First-principles data

- chlorine at an interfacial interstitial position in the MoSi2(110)/Si(111) contact, impurity sheet density 1.95×10¹⁴ cm⁻²: r2SCAN (remark: another sort of site lies lower; a nearly equal site gives another shift; the contact is strongly strained; a lone dopant may differ; an idealized interface; this method failed its lab check) energy to transfer the dopant from the MoSi2 interior to the interface -9.07 eV, E(impurity in MoSi2) − E(impurity in Si) 6.66 eV
- chlorine at an interfacial interstitial position in the TiSi(001)/Si(111) contact, impurity sheet density 1.95×10¹⁴ cm⁻²: r2SCAN (remark: another sort of site lies lower; the contact is strongly strained; an idealized interface; this method failed its lab check) energy of segregation from the silicon interior to the interface -1.08 eV, energy to transfer the dopant from the TiSi interior to the interface -2.05 eV, E(impurity in TiSi) − E(impurity in Si) 0.96 eV